{"formula": "tetragonal LiAg3Cl2Br2", "sg": "P4mm, tetragonal", "xc": "PW91", "remark": "doubtful: it includes the strain energy of another functional's geometry", "ΔHf [eV per atom]": -0.76}
{"formula": "trigonal TaNbP2", "sg": "P3m1, trigonal", "xc": "GGA-PBEsol", "remark": "doubtful: it includes the strain energy of another functional's geometry", "ΔHf [eV per atom]": -0.13}
{"formula": "As3Al3N4Sb2", "sg": "P3m1", "xc": "rev-vdW-DF2", "ΔHf [eV per atom]": -0.40}
{"formula": "rhombohedral GaAlO3", "sg": "R-3c, rhombohedral", "xc": "PW91", "ΔHf [eV per atom]": -2.39}
{"formula": "tetragonal GeSnSTe", "sg": "P4/mmm, tetragonal", "xc": "r2SCAN meta-GGA", "ΔHf [eV per atom]": -0.11}
{"formula": "GeSi2C3", "sg": "P63mc", "xc": "DFT-LDA", "remark": "doubtful: it includes the strain energy of another functional's geometry", "ΔHf [eV per atom]": -0.04}
{"formula": "rhombohedral GeBi2Se4", "sg": "R-3m, rhombohedral", "xc": "DFT-LDA", "ΔHf [eV per atom]": -0.08}
{"formula": "tetragonal Sn2ZrTiO6", "sg": "P4/mmm, tetragonal", "xc": "WC", "ΔHf [eV per atom]": -2.43}